First-principles data

| formula | space group | case | method | remark | result |
|---|---|---|---|---|---|
| α-cristobalite SiO<sub>2</sub>(101) bearing 4.9 single silanols per nm² plus 2.5 added HF per nm² | - | one impact of a neutral 25 eV Ar atom, incident along the normal, on a line that passes 1.30 Å from O 1.1 Å below the top and 0.26 Å from Si 2.1 Å below the top, slab at 0 K | r2SCAN molecular dynamics | not checked against measurements; one trajectory, not a mean | final number of broken substrate bonds 0.00 |
| Ni<sub>3</sub>Si (trinickel silicide) | Pm-3m | vanadium incorporated on the Si sublattice | RPBE on r2SCAN geometries | not checked against measurements | dissolution energy of V with elemental bulk V and Si as reference states 0.89 eV |